Formula	Space group	System	Method	Calculated photon energy of the first bright exciton (counted from G0W0's gap) [eV]
ThO2	P-3m1	gap: G0W0	the Bethe-Salpeter equation (on r2SCAN's bands, from G0W0's gap)	5.73